DFT results

PET-OMAD-S+D3(BJ) (machine-learned potential) gives NaMgBi (F-43m) a shear modulus (Hill average) of 17.33 GPa, a Young's modulus (Hill average) of 43.78 GPa, an elastic constant C11 of 52.00 GPa, an elastic constant C12 of 20.23 GPa, an elastic constant C44 of 18.37 GPa and a Poisson's ratio (Hill average) of 0.263.